DFT results

Q: What does r2SCAN+rVV10 with HSE06 band edges give for a missing Se atom in La₃ZnGaSe₇ (P6₃) (6c position, (x, y, z) = (0.09, 0.57, 0.73), growth chemical potentials minimizing the defect's E_form) (remark: further charges may be stable)?
A: The formation energy in the +2 charge state with the Fermi level at the valence band maximum is -0.07 eV, the formation energy in the +1 charge state with the Fermi level at the valence band maximum is 0.99 eV and the formation energy in the 0 charge state with the Fermi level at the valence band maximum is 1.76 eV.

Q: What does DFT (r2SCAN) give for Li migration by the interstitial mechanism in C (diamond-cubic, charge +1)?
A: The E_mig for diffusion in three dimensions is 1.90 eV.

Q: What does r2SCAN+rVV10 with HSE06 band edges give for Ga on Se's site in chalcopyrite AgGaSe2 (I-42d) (remark: further charges may be stable)?
A: The number of unpaired electrons per defect of charge +3 is 0.00, the number of unpaired electrons per defect of charge +1 is 0.00, the number of unpaired electrons per defect of charge 0 is 1 and the number of unpaired electrons per defect of charge -1 is 0.00.

Q: What does DFT (r2SCAN) give for the (110) surface of CrRhSnO6 (P42nm) (ending in 3 O over Cr2Rh2Sn2O6)?
A: The local moment on the rhodium atoms nearest the surface is 0.35 μB.

Task: estimate the r2SCAN with HSE06 band edges result for the H interstitial in Li₄WO₅ (P-1) (remark: further charges may be stable).
Answer: transition level ε(+1/0) measured from the VBM 3.75 eV and transition level ε(+1/0) measured down from the CBM 1.31 eV

Q: What does r2SCAN with HSE06 band edges give for substitutional Li on the Cd site in CdGa₄As₄S (R3m) (defect formation energy minimized over growth conditions)?
A: The defect formation energy E^f for a mid-gap Fermi level is 0.17 eV.

Q: What does DFT (r2SCAN) give for the SrVHTeO₆(100) surface (P2₁/c) (top layer SrHO, then O)?
A: The outward relaxation of surface Sr atoms relative to the slab center is -0.29 Å, the outward relaxation of surface O atoms relative to the slab center is 0.10 Å and the outward relaxation of surface H atoms relative to the slab center is -0.59 Å.

Task: estimate the r2SCAN+rVV10 result for the Ag₂FeSnSe₄(110) surface (Pmn2₁) (top layer FeSe, then Se).
Answer: local moment on the iron atoms nearest the surface 3.33 μB

Task: estimate the r2SCAN with HSE06 band edges result for substitutional Be on the B site in BaAl₂O(BO₃)₂ (R32) (remark: further charges may be stable).
Answer: transition level ε(0/-1) measured from the VBM 2.19 eV and transition level ε(0/-1) measured down from the CBM 4.19 eV

Q: What does DFT (r2SCAN) give for the Hf₂N₂S(0001) surface (P-3m1) (top layer half a layer of S, then Hf)?
A: The mean in-plane tensile surface stress is -0.5 N/m.

Q: What does r2SCAN with HSE06 band edges give for substitutional Li on the Zn site in Sr-hardystonite (Sr₂ZnSi₂O₇) (remark: further charges may be stable)?
A: The transition level ε(0/-1) measured from the VBM is 1.42 eV and the transition level ε(0/-1) measured down from the CBM is 4.39 eV.

Q: What does DFT (r2SCAN) give for the (001) surface of Tb5S7 (C2/m) (ending in S over Tb)?
A: The work function is 3.57 eV.

Q: What does r2SCAN+U give for the (10-12) surface of NiAs2O6 (P-31m) (ending in O over As, from the bulk band edges)?
A: The EA is 4.84 eV.

Q: What does DFT (r2SCAN) give for a random mixed crystal of ZnGe₀.₅Ti₀.₅O₃ (R-3)?
A: The heat of formation is -2.19 eV atom⁻¹.

Q: What does DFT (r2SCAN) give for the wadeite-type Rb₂TiSi₃O₉(10-10) surface (top layer half a layer of O, then O, from the bulk band edges)?
A: The EA is 2.67 eV.

Q: What does r2SCAN with HSE06 band edges give for Ge on Mg's site in Mg6GeO8 (Fm-3m) (remark: further charges may be stable)?
A: The zero-phonon energy for hole capture at a centre of charge 0 is 3.80 eV, the relaxation energy for hole capture in charge state 0 is 1.35 eV, the mean energy of the phonons coupled to hole capture by a centre of charge 0 is 69 meV, the lower bound on the Huang–Rhys factor S for hole capture in charge state 0 is 19.6, the classical hole capture barrier from the configuration coordinate diagram (initial charge 0) is 1.11 eV and the photoluminescence peak energy for radiative recombination of a valence-band hole with the defect in charge state 0 is 2.45 eV.

Task: estimate the DFT (r2SCAN) result for the Ag₃CuO₂(02-21) surface (R-3m) (top layer O, then Ag₃Cu).
Answer: mean in-plane tensile surface stress 0.5 N/m

Task: estimate the DFT (r2SCAN) result for the MgCdO₂(10-17) surface (R-3m) (top layer half a layer of O, then Cd, from the bulk band edges).
Answer: EA 3.58 eV

Task: estimate the hybrid DFT (HSE06) result for a random mixed crystal of MgSiPAs (I-42d).
Answer: theoretical energy band gap 1.85 eV

Task: estimate the hybrid DFT (HSE06) result for the H interstitial in CaIr₂P₂ (P3₂21).
Answer: transition level ε(+1/0) measured from the VBM 0.72 eV and transition level ε(+1/0) measured down from the CBM 0.00 eV

Task: estimate the DFT (r2SCAN) result for the (10-11) surface of Pt2ZrAl (P63/mmc) (ending in half a plane of Al over Zr).
Answer: work function 3.69 eV

Q: What does r2SCAN with HSE06 band edges give for substitutional F on the S site in HgZnS₂ (Pmn2₁) (at (0, 0.11, 0.61), Wyckoff 2a)?
A: The zero-phonon energy for hole capture at a centre of charge -1 is 0.84 eV and the relaxation energy for hole capture in charge state -1 is 0.54 eV.

Q: What does r2SCAN with HSE06 band edges give for substitutional C on the P site in CoP₂ (P2₁/c) (4e site at (0.16, 0.13, 0.82), most favorable growth conditions for the defect) (remark: further charges may be stable)?
A: The formation energy in the -1 charge state with the Fermi level at the valence band maximum is 3.40 eV.

Task: estimate the DFT (r2SCAN) result for the CaNi₅Ge₃(101) surface (P4/mbm) (top layer half a layer of Ni, then 2 Ni and NiGe₂).
Answer: surface energy γ̄ (mean of top and bottom surfaces) 1.51 J/m² and isotropic part of the mean tensile surface stress 1.0 N/m

Task: estimate the r2SCAN with HSE06 band edges result for F on O's site in Ag2SiO3 (P212121) (site 4a at 0.1 0.94 0.96) (remark: further charges may be stable).
Answer: transition level ε(+1/0) measured from the VBM 1.93 eV and transition level ε(+1/0) measured down from the CBM 0.09 eV

Task: estimate the DFT (r2SCAN) result for substitutional As on the Te site neighboring substitutional Ga on the Cd site in zinc-blende CdTe.
Answer: lowest obtained energy ΔE_min at 5.44 Å defect spacing and charge 0, measured from the closest-pair configuration 0.37 eV

Q: What does hybrid DFT (HSE06) give for substitutional Ni on the Si site in Si₂SeS₃ (Cm)?
A: The transition level ε(0/-1) measured from the VBM is 1.27 eV, the transition level ε(0/-1) measured down from the CBM is 2.22 eV, the transition level ε(-1/-2) measured from the VBM is 2.34 eV and the transition level ε(-1/-2) measured down from the CBM is 1.15 eV.

Q: What does r2SCAN with HSE06 band edges give for Li on Ca's site in CaAl2O4 (P21/c) (site 4e at 0.47 0.24 0.15)?
A: The emission bandwidth at 300 K for electron capture by a center of charge 0 is 0.83 eV.

Task: estimate the r2SCAN with HSE06 band edges result for a missing Te atom in SrSnTeO₆ (P312).
Answer: transition level ε(+3/+2) measured from the VBM 0.81 eV, transition level ε(+3/+2) measured down from the CBM 3.79 eV, transition level ε(+2/+1) measured from the VBM 2.00 eV, transition level ε(+2/+1) measured down from the CBM 2.59 eV, transition level ε(-1/-2) measured from the VBM 3.52 eV and transition level ε(-1/-2) measured down from the CBM 1.08 eV

Task: estimate the hybrid DFT (HSE06) result for substitutional F on the S site in ZnS (P3m1) (at (0, 0, 0.34), Wyckoff 1a).
Answer: transition level ε(+1/-1) measured from the VBM 2.62 eV and transition level ε(+1/-1) measured down from the CBM 0.77 eV

Q: What does PBE0 give for Si on Ga's site next to a vacancy of Ga in InGaZnO4 (P2/m) (an ordered alloy) (remark: Si_Ga–v_Ga can rearrange into a lower defect; v_Ga can rearrange into a lower defect)?
A: The pairing energy for Si_Ga (q = +1) + v_Ga (q = -3) -> (Si_Ga-v_Ga) (q = -2) (> 0 is attractive) is 1.44 eV.

Task: estimate the r2SCAN+U result for a random mixed crystal of CaCu₃Mn₃TiO₁₂ (Im-3).
Answer: mean absolute spin magnetic moment within Cu atomic spheres 0.64 μB, mean absolute spin magnetic moment within Mn atomic spheres 2.56 μB and mean absolute spin magnetic moment within O atomic spheres 0.07 μB